DFT results

α-cristobalite SiO2(101) with 4.9 single silanols per nm², reaction Ge-O-H* + AlMe3 → Ge-O-AlMe2* + CH4 (next cycle's ligand exchange; following O-H* + GeCl4 → O-GeCl3* + HCl and then O-GeCl3* + H2O → O-GeCl2(OH)* + HCl and then O-GeCl2(OH)* + H2O → O-GeCl(OH)2* + HCl and then O-GeCl(OH)2* + H2O → O-Ge(OH)3* + HCl; the grafted Ge is bonded to one O of the surface), 1.63 nm² cell
functional: HSE06-D3(BJ)//r2SCAN+rVV10
remark: r2SCAN+rVV10 missed its lab check on barriers
ΔE‡ relative to the adsorbed reactants: 0.53 eV
relative energy of the TS (separated reactants = 0): -0.65 eV
ΔE‡_rev (adsorbed products → TS): 1.60 eV